DFT results

- NbWS₂Se₂ (P6̄m2, #187), neutral Nb vacancy defect, cell size N_atoms = 24: PBE+D3(BJ) mean radial displacement of the defect's first coordination shell (positive outward) -0.018 angstrom, maximum change in position of a host atom 0.054 angstrom
- ordered W₀.₅Mo₀.₅Te₂ (P6̄m2, #187), neutral Mo on the Te site (next to 3 W), cell size N_atoms = 24: rev-vdW-DF2 mean radial displacement of the defect's first coordination shell (positive outward) -0.284 angstrom, maximum change in position of a host atom 0.301 angstrom
- LiNaAg₂O₂ (lithium sodium silver oxide) (C2/c, #15), neutral Li vacancy defect, cell size N_atoms = 24: PBE mean radial displacement of the defect's first coordination shell (positive outward) 0.304 angstrom, maximum change in position of a host atom 0.401 angstrom
- VTi₃Si₄ (vanadium titanium silicide) (Pmmm, #47), neutral vanadium on the Si site (site 1 of 2), cell size N_atoms = 32: PBEsol mean radial displacement of the defect's first coordination shell (positive outward) -0.017 angstrom, maximum change in position of a host atom 0.140 angstrom